Computed values

## amorphous SiO2 surface with an OH density of 4.1 nm⁻², etch step (*O)2SiF2 + HCl(g) → (*O)SiClF2 + *OH (HCl breaking the Si-O back bond), one Si at the site coordinated before the step to F at 1.58 and 1.58 Å and O at 1.59 and 1.61 Å, 1.45 nm² simulation cell
r2SCAN+rVV10 results
remark: not checked against measurements; one patch of a glass that a learned potential made; one site of one small amorphous model; the reference surface relaxed to a lower form; the surface is metastable, as it has a lower form
initial-state adsorption energy E_ads (negative values indicate binding): -0.34 eV
reaction energy from the separated reactants to the product: 0.26 eV
ΔE_rxn (separated reactants → product, most favourable site found): 0.02 eV

## clean Si(001)-2x1, reaction SiH3CH3(g) → SiH2CH3* + H* (dissociative adsorption) at neighbouring atoms of two dimers in one row (bare Si and bare Si), 2.36 nm² slab cell
r2SCAN+rVV10 results
remark: not checked against measurements
binding energy before reaction (negative if bound): -0.61 eV